formula  system  functional  remark  result
a shorted capacitor of tetragonal (P4mm) PbTiO3 (001) between Al(001) electrodes  17 cation planes thick, ending in PbO, fcc Al strained to fit the film, abrupt single-domain model  PBEsol with a finer k-mesh on r2SCAN+rVV10 geometries  the same calculation in HSE06 missed its lab check; sensitive to the k-mesh; a band edge is near the Fermi level in r2SCAN+rVV10, so carriers may spill into the film  n-type Schottky barrier with polarisation pointing away from the interface 0.47 eV; electron Schottky barrier height with polarization pointing toward the interface 0.16 eV; hole Schottky barrier height with polarization pointing away from the interface 1.22 eV; E_F − E_V at the interface that the polarisation points towards 1.53 eV
shorted capacitor of monoclinic (P21/c) HfO2 (001) between Ti-ended TiN(111) electrodes  8 cation planes thick, clamped to the polar phase's lattice, twofold axis a along the polar phase's long axis, rock-salt TiN strained to fit the film, abrupt single-domain model  PBEsol with a finer k-mesh on r2SCAN+rVV10 geometries  the same calculation in HSE06 missed its lab check  interfacial E_C − E_F (top and bottom average) 0.41 eV; average p-type Schottky barrier height of the two interfaces 3.59 eV
MFM capacitor at V = 0 (film: Pca21 Hf0.5Zr0.5O2 (001), both electrodes: W (110))  8 cation planes thick, ordered alloy, at +1% biaxial strain, bcc W strained to fit the film, abrupt single-domain model, polarization counted from cubic fluorite  RPBE on r2SCAN+rVV10 geometries  the same calculation in HSE06 missed its lab check  n-type Schottky barrier with polarisation pointing away from the interface 1.41 eV; electron Schottky barrier height with polarization pointing toward the interface 1.69 eV; hole Schottky barrier height with polarization pointing away from the interface 2.73 eV; E_F − E_V at the interface that the polarisation points towards 2.45 eV
a shorted capacitor of tetragonal (P4mm) PbTiO3 (001) between SrO-ended SrRuO3(001) electrodes  17 cation planes thick, ending in TiO2, cubic perovskite SrRuO3 strained to fit the film, abrupt single-domain model, with Al in place of all the outermost cations at its top interface, polarized toward the top interface  r2SCAN+rVV10  the same calculation in HSE06 missed its lab check; carriers spilled into the film in r2SCAN+rVV10, so barriers and fields reflect a pinned band edge, not the interface  n-type Schottky barrier with polarisation pointing away from the interface 2.10 eV; electron Schottky barrier height with polarization pointing toward the interface 1.11 eV; hole Schottky barrier height with polarization pointing away from the interface -0.09 eV; E_F − E_V at the interface that the polarisation points towards 0.89 eV
shorted MIM capacitor with a wurtzite AlN(0001) layer and SrVO3(001) electrodes (SrO termination)  8 cation planes thick, cubic perovskite SrVO3 strained to fit the film, single domain  spin-polarized r2SCAN+rVV10 on geometries relaxed without spin  the same calculation in HSE06 missed its lab check; an electrode reconstructed; an interface reacted; sensitive to spin; a band edge is near the Fermi level in r2SCAN+rVV10, so carriers may spill into the film  n-type Schottky barrier with polarisation pointing away from the interface 4.59 eV; electron Schottky barrier height with polarization pointing toward the interface -0.03 eV; hole Schottky barrier height with polarization pointing away from the interface 0.18 eV; E_F − E_V at the interface that the polarisation points towards 4.80 eV
wurtzite Al0.67Sc0.33N(0001) capacitor with Zr-terminated ZrB2(0001) electrodes under short-circuit boundary conditions  8 cation planes thick, ordered alloy with zigzag chains of the rarer cation, AlB2-type ZrB2 strained to fit the film, abrupt single-domain model  LDA on r2SCAN+rVV10 geometries  the same calculation in HSE06 missed its lab check; carriers spilled into the film in r2SCAN+rVV10, so barriers and fields reflect a pinned band edge, not the interface  n-type Schottky barrier with polarisation pointing away from the interface -0.37 eV; electron Schottky barrier height with polarization pointing toward the interface 0.92 eV; hole Schottky barrier height with polarization pointing away from the interface 3.26 eV; E_F − E_V at the interface that the polarisation points towards 1.98 eV
shorted SrRuO3(001)/BaTiO3(001)/SrRuO3(001) MFM stack (tetragonal P4mm ferroelectric, RuO2 electrode termination)  21 cation planes thick, ending in BaO, cubic perovskite SrRuO3 strained to fit the film, abrupt single-domain model  r2SCAN+rVV10  the same calculation in HSE06 missed its lab check; sensitive to spin; a band edge is near the Fermi level in r2SCAN+rVV10, so carriers may spill into the film  n-type Schottky barrier with polarisation pointing away from the interface 1.11 eV; electron Schottky barrier height with polarization pointing toward the interface 0.27 eV; hole Schottky barrier height with polarization pointing away from the interface 1.09 eV; E_F − E_V at the interface that the polarisation points towards 1.94 eV
T-phase (P4mm) PbTiO3 (001) layer between two grounded Pt (001) contacts  25 cation planes thick, ending in PbO, fcc Pt strained to fit the film, abrupt single-domain model  r2SCAN+rVV10  the same calculation in HSE06 missed its lab check  n-type Schottky barrier with polarisation pointing away from the interface 1.26 eV; electron Schottky barrier height with polarization pointing toward the interface 0.91 eV; hole Schottky barrier height with polarization pointing away from the interface 0.78 eV; E_F − E_V at the interface that the polarisation points towards 1.13 eV
(0001)-oriented wurtzite Al0.67Sc0.33N between short-circuited zirconium-terminated ZrN(111) electrodes  8 cation planes thick, ordered alloy with zigzag chains of the rarer cation, rock-salt ZrN strained to fit the film, abrupt single-domain model  TASK on r2SCAN+rVV10 geometries  the same calculation in HSE06 missed its lab check  n-type Schottky barrier with polarisation pointing away from the interface 1.06 eV; electron Schottky barrier height with polarization pointing toward the interface 0.63 eV; hole Schottky barrier height with polarization pointing away from the interface 2.79 eV; E_F − E_V at the interface that the polarisation points towards 3.22 eV
(0001)-oriented wurtzite-type Al0.67Sc0.33N between Ti(0001) electrodes at zero bias  8 cation planes thick, ordered alloy with zigzag chains of the rarer cation, hcp Ti strained to fit the film, single domain  HSE06 band edges on the r2SCAN+rVV10 line-up  this method missed its lab check; an electrode reconstructed; an interface reacted  n-type Schottky barrier with polarisation pointing away from the interface 1.19 eV; electron Schottky barrier height with polarization pointing toward the interface 1.47 eV; hole Schottky barrier height with polarization pointing away from the interface 2.96 eV; E_F − E_V at the interface that the polarisation points towards 2.69 eV
wurtzite Al0.75Sc0.25N(0001) capacitor with short-circuited Cr(111) electrodes  8 cation planes thick, ordered alloy with zigzag chains of the rarer cation, bcc Cr strained to fit the film, abrupt single-domain model  PBEsol with a finer k-mesh on r2SCAN+rVV10 geometries  the same calculation in HSE06 missed its lab check; the electrode is strained by up to 7.1%; an electrode reconstructed; sensitive to spin  n-type Schottky barrier with polarisation pointing away from the interface 1.37 eV; electron Schottky barrier height with polarization pointing toward the interface 1.43 eV; hole Schottky barrier height with polarization pointing away from the interface 2.12 eV; E_F − E_V at the interface that the polarisation points towards 2.07 eV
wurtzite AlN(0001) capacitor with short-circuited W(110) electrodes  8 cation planes thick, bcc W strained to fit the film, abrupt single-domain model  RPBE on r2SCAN+rVV10 geometries  the same calculation in HSE06 missed its lab check  n-type Schottky barrier with polarisation pointing away from the interface 1.74 eV; electron Schottky barrier height with polarization pointing toward the interface 2.58 eV; hole Schottky barrier height with polarization pointing away from the interface 2.62 eV; E_F − E_V at the interface that the polarisation points towards 1.79 eV